sodium thallide, (001) surface slab, about 8 Å thick, with Mg for the outermost Na | revPBE+D3(BJ) | theoretical band gap 0.00 eV